* IrNb₃(PO₄)₆ (space group R3): r2SCAN bulk modulus 62 GPa
* Rh₆Ga₅Sn (space group Cmmm): r2SCAN enthalpy of formation -0.63 eV/atom
* Ba3BiIr2O9 (space group C2/c): r2SCAN first-order pressure coefficient of the electronic gap 1.1 meV/GPa, calculated V(dE_g/dV) -0.13 eV, calculated dE_g^dir/d ln V -0.21 eV, slope of ln(magnetic moment) vs. ln(volume) 0.32, bulk modulus (K) 122 GPa
* CaZr₄Se₈ (space group R3̄m): r²SCAN+rVV10 (remark: metallic, and in good metals electrons carry most of the heat) K/G 1.42, longitudinal sound velocity 4.02 km s⁻¹, transverse sound velocity 2.42 km s⁻¹, mean sound speed 2.68 km s⁻¹, θ_Debye 270 K, κ_min 0.56 W/mK
* Mn₃O₄ (space group I4₁/amd): r²SCAN+U energy separation to the next valence band of the same spin 0.00 eV
* Na2ZnSn2S6 (space group Fdd2): r²SCAN+rVV10 NN Zn–S separation 2.33 Å, NN Sn–S separation 2.37 Å, NN Na–S separation 2.81 Å
* Au₂InSn₃ (space group Ibam): r2SCAN average QTAIM charge of Au -0.98 e, average QTAIM charge of In 0.43 e, average QTAIM charge of Sn 0.51 e
* SrSn₄ (space group Cmcm): r2SCAN shear modulus 16.8 GPa, Young's modulus E 44.7 GPa, transverse contraction ratio 0.33, density ρ 6.44 g/cm³, bulk modulus (K) 44.1 GPa, universal elastic anisotropy (AU) 0.44
* Cs₃Rb₂I₅ (space group C2/m): r²SCAN+rVV10 convex hull distance ΔE_hull 28 meV/atom, cohesion energy 2.86 eV/atom, density ρ 3.76 g/cm³, formation energy E_f calculated with spin–orbit coupling (SOC) -1.725 eV/atom
* Fe₂B₂O₅ (space group P1̄): r²SCAN+U effective electron mass at 31° to the a* axis 1.1 m0, electron effective mass at 23° from the normal to the ab plane 1.8 m0, conduction-band effective mass at 20° to the b direction 2.3 m0
* Ta₃Nb₆W (space group P2₁/m): r2SCAN PDOS(EF) of tantalum 5d orbitals per eV per atom of Ta 1.04, PDOS(EF) of niobium 4d orbitals per eV per atom of Nb 1.03, PDOS(EF) of tungsten 5d orbitals per eV per atom of W 0.70
* Ba2CuTeO6 (space group I4/mmm): r²SCAN+U ⟨μ_spin(Cu)⟩ including induced moments 1 Bohr magnetons
* Pd₈Ga₂Ge (space group Immm): r2SCAN n(Ge 4s) per atom summed over filled states 1.4, occupied Ge 4s band centre relative to EF -9.22 eV, n(Ge 4p) per atom summed over filled states 2.5, occupied Ge 4p band centre relative to EF -4.43 eV
* TiPtCu2Zn (space group P21/m): r2SCAN PDOS(EF) of titanium 3d orbitals per eV per atom of Ti 0.99, PDOS(EF) of platinum 5d orbitals per eV per atom of Pt 0.18, PDOS(EF) of copper 3d orbitals per eV per atom of Cu 0.092, PDOS(EF) of zinc 3d orbitals per eV per atom of Zn 0.010
* Ba2Ga3Te6O16F5 (space group P4/mbm): r2SCAN convex hull distance ΔE_hull 0.0 meV/atom, cohesion energy 4.34 eV/atom, density ρ 5.65 g/cm³, formation energy E_f calculated with spin–orbit coupling (SOC) -1.953 eV/atom
* Ca₂Ni₄Ge₃P (space group P4mm): r2SCAN NN Ni–P separation 2.26 Å, NN Ni–Ge separation 2.34 Å, NN Ca–Ni separation 3.06 Å, NN Ca–Ge separation 3.10 Å
* ScCo2Ga3 (space group Cmcm): r2SCAN volume per atom 14.6 Å^3/atom
* Sc₃NiGe₃ (space group C2/m): r2SCAN single-crystal elastic constant C44 74.6 GPa, single-crystal elastic constant C55 60.5 GPa, single-crystal elastic constant C66 67.8 GPa, single-crystal elastic constant C15 0.7 GPa, single-crystal elastic constant C25 3.4 GPa, single-crystal elastic constant C35 2.1 GPa
* KBiCdCl6 (space group P-31c): r²SCAN+rVV10 Cl NQCC (absolute value) 16.6 MHz, highest nuclear quadrupole resonance frequency of chlorine 8.91 MHz
* C₃H₂Cl₃N₃ (space group P2₁/c): r²SCAN+rVV10 shifted to the HSE06 gap refractive index at 589 nm at 34° to the c axis 1.69, n(589 nm) at 45° from the a axis 1.80, nb(589 nm) 1.96
* Sr4LaIn5 (space group P4/mmm): r2SCAN plasma energy 4.45 eV, square root of the mean-square Fermi velocity 7.37 ×10⁵ m/s, resistivity–mean free path product (ρλ) 18.9 ×10⁻¹⁶ Ω m², ħω_p,min 3.95 eV, largest principal value of ωp 4.68 eV, figure of merit ρλ along the optimal transport axis 16.9 ×10⁻¹⁶ Ω m²
* YCoRuSi₂ (space group I4̄m2): r2SCAN ε″ (interband, 0.5 eV) 22, ε″ (interband, 0.75 eV) 31, ε″ (interband, 1 eV) 17, ε″ (interband, 1.25 eV) 17, ε″ (interband, 1.5 eV) 18, ε″ (interband, 2 eV) 17
* LaNiCuSi2 (space group I-4m2): r2SCAN average interband ε₂ between 800 and 2500 nm 19
* C16H13N3O5S (space group P-1): r²SCAN+rVV10 NN H–N separation 1.03 Å, NN C–H separation 1.08 Å, NN O–N separation 1.23 Å, NN C–N separation 1.33 Å, minimum C–C interatomic distance 1.38 Å, NN O–S separation 1.46 Å